r2SCAN meta-GGA run on amorphous mixed oxide of indium, gallium and zinc in the atomic proportions 3:1:1, In atom (bonded to 6 O; 2.56 Å from the defect) at interstitial H (charge +1; as a hydroxyl; nearest metals Zn at 2.2 Å, In at 2.4 Å, In at 2.6 Å, Ga at 2.6 Å and In at 2.9 Å) (remark: not checked against measurements; a learned potential made the glass; without the cell's charged background, about 0.2 eV higher per unit of positive charge; with the core hole its sign may differ) finished: In 1s XPS binding energy shift (initial-state approximation) referenced to the mean of all In sites in the defect-free film = 0.12 eV, change in the atom's initial-state In 1s binding energy on introducing the defect = 0.41 eV
r2SCAN meta-GGA run on amorphous mixed oxide of indium, gallium and zinc in the atomic proportions 10:1:1, In atom (bonded to 4 O; to 5 O without the defect; 2.50 Å from the defect) at an O vacancy (charge +2; the missing O was bonded to 3 In; nearest metals In at 1.8 Å, In at 2.4 Å, In at 2.5 Å, In at 3.2 Å and In at 3.3 Å) (remark: not checked against measurements; a learned potential made the glass; without the cell's charged background, about 0.2 eV higher per unit of positive charge; with the core hole its sign may differ) finished: In 1s XPS binding energy shift (initial-state approximation) referenced to the mean of all In sites in the defect-free film = 0.24 eV, change in the atom's initial-state In 1s binding energy on introducing the defect = 0.26 eV
r2SCAN meta-GGA run on amorphous mixed oxide of indium, gallium and zinc in the atomic proportions 1:4:1, In atom (with a share of the trapped electrons; neighbours O at 2.21, 2.22, 2.24 and 2.29 Å; nearest metal Ga at 2.71 Å; 1.19 Å from the defect) at an O vacancy (charge 0; the missing O was bonded to 1 In and 2 Ga; nearest metals In at 1.2 Å, Ga at 1.6 Å, Ga at 3.2 Å, Ga at 3.3 Å and Ga at 3.4 Å) (remark: not checked against measurements; a learned potential made the glass; includes a lasting rearrangement of the glass; with the core hole its sign may differ) finished: In 1s XPS binding energy shift (initial-state approximation) referenced to the mean of all In sites in the defect-free film = 0.13 eV, change in the atom's initial-state In 1s binding energy on introducing the defect = 0.09 eV
r2SCAN meta-GGA run on amorphous In-Ga-Zn oxide (In:Ga:Zn = 1:3:2), In atom (bonded to 6 O; 3.57 Å from the defect) at an O vacancy (charge +2; the missing O was bonded to 2 Ga and 1 Zn; nearest metals Ga at 1.9 Å, Zn at 2.1 Å, Ga at 2.6 Å, Ga at 3.2 Å and Zn at 3.3 Å) (remark: not checked against measurements; a learned potential made the glass; without the cell's charged background, about 0.2 eV higher per unit of positive charge; with the core hole its sign may differ) finished: In 1s XPS binding energy shift (initial-state approximation) referenced to the mean of all In sites in the defect-free film = 0.06 eV, change in the atom's initial-state In 1s binding energy on introducing the defect = 0.13 eV
r2SCAN meta-GGA run on a-InGaZnO4, In atom (bonded to 5 O and 1 H; to 5 O without the defect; 2.24 Å from the defect) at an O vacancy with one H 4.1 Å away (charge -1; as H on metal; the missing O was bonded to 2 Ga and 1 Zn; the metals nearest to the vacant site are In at 2.0 Å, In at 2.1 Å, In at 2.4 Å, Ga at 2.8 Å and Ga at 3.5 Å) (remark: not checked against measurements; a learned potential made the glass; it may ionize in a larger cell; metals trap two of the electrons, and in HSE06 such forms are almost never as stable as charge +1; without the cell's charged background, about 0.2 eV higher per unit of positive charge; with the core hole its sign may differ) finished: In 1s XPS binding energy shift (initial-state approximation) referenced to the mean of all In sites in the defect-free film = -0.06 eV, change in the atom's initial-state In 1s binding energy on introducing the defect = -0.47 eV
r2SCAN meta-GGA run on amorphous indium zinc oxide with an atomic In:Zn ratio of 1:2, In atom (bonded to 5 O; 3.76 Å from the defect) at interstitial H (charge -1; as a hydroxyl; nearest metals Zn at 2.5 Å, In at 2.8 Å, Zn at 2.9 Å, Zn at 3.1 Å and In at 3.1 Å) (remark: not checked against measurements; a learned potential made the glass; it may ionize in a larger cell; metals trap two of the electrons, and in HSE06 such forms are almost never as stable as charge +1; without the cell's charged background, about 0.2 eV higher per unit of positive charge; with the core hole its sign may differ) finished: In 1s XPS binding energy shift (initial-state approximation) referenced to the mean of all In sites in the defect-free film = 0.35 eV, change in the atom's initial-state In 1s binding energy on introducing the defect = 0.09 eV
r2SCAN meta-GGA run on amorphous In-Ga-Zn oxide (In:Ga:Zn = 5:1:3), In atom (bonded to 5 O and 1 H; to 6 O without the defect; 1.89 Å from the defect) at interstitial H (charge -1; as H on metal; nearest metals Zn at 1.7 Å, In at 1.9 Å, Zn at 2.5 Å, Ga at 2.9 Å and In at 3.2 Å) (remark: not checked against measurements; a learned potential made the glass; usually not the lowest form at this charge; without the cell's charged background, about 0.2 eV higher per unit of positive charge; with the core hole its sign may differ) finished: In 1s XPS binding energy shift (initial-state approximation) referenced to the mean of all In sites in the defect-free film = 0.32 eV, change in the atom's initial-state In 1s binding energy on introducing the defect = -0.13 eV
r2SCAN meta-GGA run on amorphous indium gallium oxide with an atomic In:Ga ratio of 3:1, In atom (bonded to 5 O; to 6 O without the defect; 2.63 Å from the defect) at an O vacancy holding one H (charge +1; as H on metal; the missing O was bonded to 3 In and 1 Ga; nearest metals In at 2.1 Å, In at 2.1 Å, Ga at 2.4 Å, In at 2.6 Å and In at 3.6 Å) (remark: not checked against measurements; a learned potential made the glass; without the cell's charged background, about 0.2 eV higher per unit of positive charge; with the core hole its sign may differ) finished: In 1s XPS binding energy shift (initial-state approximation) referenced to the mean of all In sites in the defect-free film = 0.31 eV, change in the atom's initial-state In 1s binding energy on introducing the defect = -0.08 eV
r2SCAN meta-GGA run on amorphous mixed oxide of indium, gallium and zinc in the atomic proportions 4:1:1, In atom (bonded to 5 O; to 6 O without the defect; 3.63 Å from the defect) at an O vacancy holding one H (charge +1; as H on metal; the missing O was bonded to 3 In; nearest metals In at 2.1 Å, In at 2.2 Å, In at 2.2 Å, In at 3.0 Å and In at 3.5 Å) (remark: not checked against measurements; a learned potential made the glass; without the cell's charged background, about 0.2 eV higher per unit of positive charge; with the core hole its sign may differ) finished: In 1s XPS binding energy shift (initial-state approximation) referenced to the mean of all In sites in the defect-free film = 0.36 eV, change in the atom's initial-state In 1s binding energy on introducing the defect = 0.04 eV
r2SCAN meta-GGA run on a-In2O3, In atom (neighbours O at 2.10, 2.11, 2.14, 2.16 and 2.25 Å; nearest metal In at 3.23 Å; 2.61 Å from the defect) at interstitial H (charge +1; as a hydroxyl; nearest metals In at 2.6 Å, In at 2.7 Å, In at 2.7 Å, In at 2.9 Å and In at 2.9 Å) (remark: not checked against measurements; a learned potential made the glass; without the cell's charged background, about 0.2 eV higher per unit of positive charge; with the core hole its sign may differ) finished: In 1s XPS binding energy shift (initial-state approximation) referenced to the mean of all In sites in the defect-free film = 0.36 eV, change in the atom's initial-state In 1s binding energy on introducing the defect = 0.28 eV
r2SCAN meta-GGA run on amorphous indium zinc oxide with an atomic In:Zn ratio of 5:1, In atom (bonded to 5 O; 3.29 Å from the defect) at interstitial H (charge -1; as a hydroxyl; nearest metals In at 2.6 Å, In at 2.6 Å, In at 2.7 Å, Zn at 2.9 Å and In at 2.9 Å) (remark: not checked against measurements; a learned potential made the glass; it may ionize in a larger cell; metals trap two of the electrons, and in HSE06 such forms are almost never as stable as charge +1; includes a lasting rearrangement of the glass; without the cell's charged background, about 0.2 eV higher per unit of positive charge; with the core hole its sign may differ) finished: In 1s XPS binding energy shift (initial-state approximation) referenced to the mean of all In sites in the defect-free film = -0.10 eV, change in the atom's initial-state In 1s binding energy on introducing the defect = 0.12 eV
r2SCAN meta-GGA run on amorphous In-Ga oxide (In:Ga = 1:2), In atom (bonded to 6 O; 3.13 Å from the defect) at interstitial H (charge -1; as a hydroxyl; nearest metals Ga at 2.5 Å, Ga at 2.6 Å, In at 2.9 Å, In at 3.1 Å and Ga at 3.3 Å) (remark: not checked against measurements; a learned potential made the glass; it may ionize in a larger cell; metals trap two of the electrons, and in HSE06 such forms are almost never as stable as charge +1; without the cell's charged background, about 0.2 eV higher per unit of positive charge; with the core hole its sign may differ) finished: In 1s XPS binding energy shift (initial-state approximation) referenced to the mean of all In sites in the defect-free film = 0.00 eV, change in the atom's initial-state In 1s binding energy on introducing the defect = 0.17 eV
r2SCAN meta-GGA run on amorphous mixed oxide of indium, gallium and zinc in the atomic proportions 2:3:1, In atom (with a share of the trapped electrons; neighbours O at 2.09, 2.27, 2.30, 2.46 and 2.50 Å; nearest metal In at 2.85 Å; 2.3 Å from the defect) at an O vacancy (charge 0; the missing O was bonded to 3 In and 1 Ga; nearest metals In at 1.7 Å, In at 2.3 Å, Ga at 2.5 Å, Ga at 2.8 Å and In at 2.8 Å) (remark: not checked against measurements; a learned potential made the glass; with the core hole its sign may differ) finished: In 1s XPS binding energy shift (initial-state approximation) referenced to the mean of all In sites in the defect-free film = 0.22 eV, change in the atom's initial-state In 1s binding energy on introducing the defect = 0.11 eV
r2SCAN meta-GGA run on amorphous indium gallium oxide with an atomic In:Ga ratio of 1:1, In atom (neighbours O at 2.18, 2.19, 2.22, 2.23 and 2.37 Å; H at 1.76 Å; nearest metal Ga at 3.11 Å; 1.76 Å from the defect) at interstitial H (charge -1; as H on metal; nearest metals In at 1.8 Å, Ga at 2.9 Å, Ga at 3.0 Å, Ga at 3.2 Å and Ga at 3.3 Å) (remark: not checked against measurements; a learned potential made the glass; usually not the lowest form at this charge; without the cell's charged background, about 0.2 eV higher per unit of positive charge; with the core hole its sign may differ) finished: In 1s XPS binding energy shift (initial-state approximation) referenced to the mean of all In sites in the defect-free film = -0.51 eV, change in the atom's initial-state In 1s binding energy on introducing the defect = -0.74 eV
r2SCAN meta-GGA run on amorphous mixed oxide of indium, gallium and zinc in the atomic proportions 2:1:3, In atom (bonded to 5 O; 3.78 Å from the defect) at an O vacancy holding one H (charge +1; as H on metal; the missing O was bonded to 1 In, 1 Ga and 1 Zn; nearest metals Zn at 1.9 Å, In at 2.2 Å, In at 3.0 Å, Zn at 3.1 Å and Zn at 3.1 Å) (remark: not checked against measurements; a learned potential made the glass; includes a lasting rearrangement of the glass; without the cell's charged background, about 0.2 eV higher per unit of positive charge; with the core hole its sign may differ) finished: In 1s XPS binding energy shift (initial-state approximation) referenced to the mean of all In sites in the defect-free film = -0.35 eV, change in the atom's initial-state In 1s binding energy on introducing the defect = -0.13 eV
r2SCAN meta-GGA run on amorphous indium zinc oxide with an atomic In:Zn ratio of 2:1, In atom (bonded to 5 O; 3.22 Å from the defect) at two interstitial H from a split H2 (charge 0; as one H on metal and a hydroxyl; the metals nearest to either H are Zn at 1.6 Å, Zn at 2.4 Å, In at 2.5 Å, Zn at 2.6 Å and In at 2.7 Å) (remark: not checked against measurements; a learned potential made the glass; with the core hole its sign may differ) finished: In 1s XPS binding energy shift (initial-state approximation) referenced to the mean of all In sites in the defect-free film = 0.03 eV, change in the atom's initial-state In 1s binding energy on introducing the defect = -0.06 eV
r2SCAN meta-GGA run on amorphous mixed oxide of indium, gallium and zinc in the atomic proportions 2:1:1, In atom (bonded to 6 O; to 5 O without the defect; 3.97 Å from the defect) at an O vacancy (charge 0; the missing O was bonded to 2 In, 1 Ga and 1 Zn; nearest metals Ga at 2.2 Å, Zn at 2.2 Å, In at 2.3 Å, In at 2.6 Å and In at 3.0 Å) (remark: not checked against measurements; a learned potential made the glass; includes a lasting rearrangement of the glass; with the core hole its sign may differ) finished: In 1s XPS binding energy shift (initial-state approximation) referenced to the mean of all In sites in the defect-free film = 0.18 eV, change in the atom's initial-state In 1s binding energy on introducing the defect = 0.12 eV
r2SCAN meta-GGA run on amorphous In-Ga oxide (In:Ga = 2:1), In atom (bonded to 5 O; to 6 O without the defect; 3.93 Å from the defect) at an O vacancy holding two H (charge 0; as two H on metals; the missing O was bonded to 2 In and 2 Ga; nearest metals In at 1.9 Å, Ga at 2.1 Å, In at 2.1 Å, Ga at 2.9 Å and Ga at 3.4 Å) (remark: not checked against measurements; a learned potential made the glass; includes a lasting rearrangement of the glass; with the core hole its sign may differ) finished: In 1s XPS binding energy shift (initial-state approximation) referenced to the mean of all In sites in the defect-free film = 0.10 eV, change in the atom's initial-state In 1s binding energy on introducing the defect = 0.09 eV
r2SCAN meta-GGA run on amorphous In-Zn oxide (In:Zn = 1:1), In atom (with a share of the trapped electrons; neighbours O at 2.13, 2.16 and 2.22 Å; nearest metal In at 3.09 Å; 1.66 Å from the defect) at an O vacancy (charge 0; the missing O was bonded to 2 In and 2 Zn; nearest metals In at 1.7 Å, In at 2.0 Å, Zn at 2.1 Å, Zn at 2.5 Å and In at 3.6 Å) (remark: not checked against measurements; a learned potential made the glass; with the core hole its sign may differ) finished: In 1s XPS binding energy shift (initial-state approximation) referenced to the mean of all In sites in the defect-free film = 0.43 eV, change in the atom's initial-state In 1s binding energy on introducing the defect = 0.03 eV
r2SCAN meta-GGA run on amorphous mixed oxide of indium, gallium and zinc in the atomic proportions 3:2:1, In atom (neighbours O at 2.08, 2.10, 2.26, 2.30 and 2.61 Å; H at 1.83 Å; nearest metal In at 3.44 Å; 1.83 Å from the defect) at interstitial H (charge -1; as H on metal; nearest metals In at 1.8 Å, In at 1.9 Å, Zn at 3.0 Å, In at 3.2 Å and Ga at 3.2 Å) (remark: not checked against measurements; a learned potential made the glass; usually not the lowest form at this charge; includes a lasting rearrangement of the glass; without the cell's charged background, about 0.2 eV higher per unit of positive charge; with the core hole its sign may differ) finished: In 1s XPS binding energy shift (initial-state approximation) referenced to the mean of all In sites in the defect-free film = 0.36 eV, change in the atom's initial-state In 1s binding energy on introducing the defect = 0.24 eV
r2SCAN meta-GGA run on amorphous indium zinc oxide with an atomic In:Zn ratio of 1:5, In atom (bonded to 4 O; to 5 O without the defect; 2.40 Å from the defect) at an O vacancy holding one H (charge +1; as H on metal; the missing O was bonded to 2 In and 2 Zn; nearest metals Zn at 1.9 Å, In at 2.2 Å, In at 2.4 Å, Zn at 2.7 Å and Zn at 3.6 Å) (remark: not checked against measurements; a learned potential made the glass; without the cell's charged background, about 0.2 eV higher per unit of positive charge; with the core hole its sign may differ) finished: In 1s XPS binding energy shift (initial-state approximation) referenced to the mean of all In sites in the defect-free film = 0.53 eV, change in the atom's initial-state In 1s binding energy on introducing the defect = 0.33 eV
r2SCAN meta-GGA run on amorphous In-Ga-Zn oxide (In:Ga:Zn = 2:1:2), In atom (bonded to 5 O; 3.71 Å from the defect) at an O vacancy (charge +2; the missing O was bonded to 3 In; nearest metals In at 2.3 Å, In at 2.4 Å, In at 2.5 Å, Zn at 3.2 Å and In at 3.4 Å) (remark: not checked against measurements; a learned potential made the glass; includes a lasting rearrangement of the glass; without the cell's charged background, about 0.2 eV higher per unit of positive charge; with the core hole its sign may differ) finished: In 1s XPS binding energy shift (initial-state approximation) referenced to the mean of all In sites in the defect-free film = 0.42 eV, change in the atom's initial-state In 1s binding energy on introducing the defect = 0.29 eV
r2SCAN meta-GGA run on amorphous In-Ga-Zn oxide (In:Ga:Zn = 3:1:2), In atom (bonded to 7 O; to 6 O without the defect; 3.12 Å from the defect) at interstitial H (charge -1; as a hydroxyl; nearest metals Zn at 2.6 Å, In at 2.8 Å, Ga at 2.8 Å, In at 2.8 Å and Zn at 2.9 Å) (remark: not checked against measurements; a learned potential made the glass; it may ionize in a larger cell; metals trap two of the electrons, and in HSE06 such forms are almost never as stable as charge +1; without the cell's charged background, about 0.2 eV higher per unit of positive charge; with the core hole its sign may differ) finished: In 1s XPS binding energy shift (initial-state approximation) referenced to the mean of all In sites in the defect-free film = 0.13 eV, change in the atom's initial-state In 1s binding energy on introducing the defect = 0.07 eV